Computed values

We ran r2SCAN, from the Fermi surface on Y5Cd4Al [P4/mmm, No. 123] and found that its directionally averaged Drude plasma energy is 3.19 eV. We ran r2SCAN+U on Li2Co(CO3)2 [P2_1/c, No. 14] and found that its heat of formation is -1.74 eV atom⁻¹.